Calculated properties

Al3As2Sb (P3m1, no. 156) was studied in r2SCAN meta-GGA, where its hole mass (harmonic mean over directions) equals 0.257 m_e.
Within MACE-MPA-0 (machine-learned potential), Na2BiSbO6 (R3, no. 146) is found to have a volume of 14.2 Å³ per atom.
Within DFT (PBE), ordered Hf0.75Zr0.25O2 (C2/c, no. 15) is found to have a density of 9.195 g/cm³, a mean distance to the nearest neighbour of 2.075 Å, a lattice constant a of 7.214 Å, a lattice constant b of 20.95 Å, a lattice constant c of 5.101 Å and a β of the conventional cell of 135.0 °.
Within DFT (PBE), M'-type yttrium tantalate is found to have a mean electron effective mass of 1.86 electron masses.
Y2PbSnO6 (R-3, no. 148) was studied in MACE-MPA-0 (machine-learned potential), where its elastic constant C44 equals 37.24 GPa, its Poisson's ratio (Hill average) equals 0.315, its longitudinal speed of sound in a polycrystal equals 5.138 km/s, its transverse speed of sound in a polycrystal equals 2.668 km/s and its elastic Debye temperature equals 353.1 K.
Within PET-MAD-S 1.6+D3(BJ) (machine-learned potential), Mo4SSe7 (Pm) (+2.4% uniaxial strain along [100]) is found to have a volume of 20.7 Å³ per atom.
Within CHGNet 0.3.0 (machine-learned potential), Ta2GeTe (Imm2, no. 44) (ε_biax = -1.5% in the (010) plane) (remark: doubtful: it relaxed to a cell whose proportions differ from the given one's by over 8%) is found to have a volume of 20.5 Å³ per atom.
tetragonal molybdenum disilicide (ε_biax = +1.5% in the (110) plane) was studied in DFT (PBE), where its lattice constant a equals 3.232 Å, its lattice constant c equals 7.987 Å, its density equals 6.057 g/cm³, its mean distance to the nearest neighbour equals 2.616 Å, its shortest distance from Mo to its first shell of neighbours equals 2.616 Å and its longest distance from Mo to its first shell of neighbours equals 2.681 Å. Measurements on unstrained MoSi2 (I4/mmm) find a density of 6.27 g/cm³. Measurements on unstrained MoSi2 (tetragonal CaC2 type, I4/mmm) find a = 3.2, c = 7.861 Å.
Sr2HfRuO6 (I4/m) was studied in optB86b-vdW, where its net magnetic moment equals 0.20 μB per atom.
ordered Hf0.25Ti0.75 (Pmmm, no. 47) was studied in AM05, where its density of states within about 0.2 eV of the Fermi level equals 1.615 states/eV per atom and its mean Fermi velocity equals 2.850 10⁵ m/s.
Within DFT (PBEsol), GaSb (P4/mmm) (at 1.5 GPa) is found to have a lattice constant a of 3.203 Å, a lattice constant c of 4.385 Å, a density of 7.070 g/cm³, a mean distance to the nearest neighbour of 3.152 Å, a shortest distance from Ga to its first shell of neighbours of 3.152 Å and a longest distance from Ga to its first shell of neighbours of 3.203 Å. In the lab, GaSb (zincblende, F-43m) at ambient pressure shows a density of 5610 kg/m³ (298 K).
B2 cobalt aluminide (under 3 GPa) was studied in PW91, where its density of states within about 0.2 eV of the Fermi level equals 0.412 states/eV per atom, its mean Fermi velocity equals 2.879 10⁵ m/s, its Drude plasma energy (mean over directions) equals 3.984 eV and its resistivity times mean free path, ρλ (mean over directions) equals 17.23 10⁻¹⁶ Ω m².